DFT results

MgBi2O4 (C2/m), As substituting for O (next to 1 Bi and 2 Mg), 1 in 16
functional: HSE06 hybrid DFT
lattice constant a: 10.96 Å
lattice constant b: 3.455 Å
lattice constant c: 6.771 Å
mean distance from the doped site to its 3 nearest neighbours: 2.844 Å
change in volume per atom: 5.639 %

FrLiO<sub>4</sub>W (#82), Ni<sub>Li</sub> center, 1 of 4 replaced
functional: r2SCAN meta-GGA
lattice constant a: 6.049 Å
lattice constant c: 8.174 Å
mean distance from the doped site to its 4 nearest neighbours: 1.945 Å
change in volume per atom: -0.190 %

Ge<sub>4</sub>Ni<sub>6</sub>Pt (#156)
functional: r2SCAN meta-GGA
lattice constant a: 3.925 Å
lattice constant c: 10.81 Å

Ba<sub>2</sub>N<sub>3</sub>P (#2)
functional: HSE06 hybrid DFT
lattice constant a: 5.933 Å
lattice constant b: 6.197 Å
lattice constant c: 6.944 Å

Sr3Fe2GaO9 (P-3m1), V substituting for Fe, 1 in 6
functional: r2SCAN meta-GGA
lattice constant a: 5.421 Å
lattice constant c: 6.644 Å
mean distance from the doped site to its 6 nearest neighbours: 1.884 Å
change in volume per atom: 0.443 %

4H-SnS2, Er substituting for Sn, 1 out of 8
functional: rVV10
lattice constant a: 3.780 Å
lattice constant c: 11.43 Å
mean distance from the doped site to its 6 nearest neighbours: 2.705 Å
change in volume per atom: -0.438 %

AgCu<sub>4</sub>Ti<sub>3</sub> (#25), Au<sub>Ag</sub> center, 1 of 4 replaced
functional: r2SCAN meta-GGA
lattice constant a: 2.653 Å
lattice constant b: 8.967 Å
lattice constant c: 4.742 Å
mean distance from the doped site to its 12 nearest neighbours: 2.726 Å
change in volume per atom: 0.048 %

In<sub>6</sub>S<sub>3</sub>Se<sub>2</sub>Te (#8)
functional: r²SCAN+D3(BJ)
lattice constant a: 20.69 Å
lattice constant b: 4.003 Å
lattice constant c: 8.778 Å
density: 5.082 g/cm³
mean distance to the nearest neighbour: 2.584 Å
β of the conventional cell: 105.7 °

La<sub>4</sub>NiPt<sub>3</sub> (#25), Pd<sub>Ni</sub> center, 1 of 4 replaced
functional: r2SCAN meta-GGA
lattice constant a: 3.972 Å
lattice constant b: 4.497 Å
lattice constant c: 11.16 Å
mean distance from the doped site to its 9 nearest neighbours: 3.094 Å
change in volume per atom: 0.609 %

MgCd2Se2Te (P3m1)
functional: r2SCAN meta-GGA
lattice constant a: 4.399 Å
lattice constant c: 10.76 Å

Al<sub>3</sub>Pd<sub>7</sub> (#2)
functional: r2SCAN meta-GGA
lattice constant a: 4.059 Å
lattice constant b: 5.416 Å
lattice constant c: 7.082 Å

Br<sub>6</sub>InScTl<sub>2</sub> (#146), Se<sub>Br</sub> center (site 2 of 2), 1 of 18 replaced
functional: HSE06 hybrid DFT
lattice constant a: 7.938 Å
lattice constant c: 20.14 Å
change in volume per atom: -3.054 %

AlCuHg<sub>2</sub>S<sub>4</sub> (#82), In<sub>Hg</sub> center (site 2 of 2), 1 of 10 replaced
functional: r2SCAN meta-GGA
lattice constant a: 5.660 Å
lattice constant c: 10.98 Å
mean distance from the doped site to its 4 nearest neighbours: 2.538 Å
change in volume per atom: 0.824 %

D019 WCo3 (P63/mmc), Al substituting for W, 1 in 6
functional: DFT (PBEsol)
lattice constant a: 5.029 Å
lattice constant c: 4.041 Å
mean distance from the doped site to its 12 nearest neighbours: 2.520 Å
change in volume per atom: -0.747 %

thortveitite (O<sub>7</sub>Sc<sub>2</sub>Si<sub>2</sub>), Ti<sub>Si</sub> center, 1 of 8 replaced
functional: HSE06 hybrid DFT
lattice constant a: 6.472 Å
lattice constant b: 8.560 Å
lattice constant c: 4.751 Å
mean distance from the doped site to its 4 nearest neighbours: 1.800 Å
change in volume per atom: 1.633 %

CsKSSe (#156)
functional: r2SCAN meta-GGA
lattice constant a: 5.270 Å
lattice constant c: 6.348 Å
density: 3.078 g/cm³
mean distance to the nearest neighbour: 2.848 Å
mean distance from S to its nearest neighbour: 2.277 Å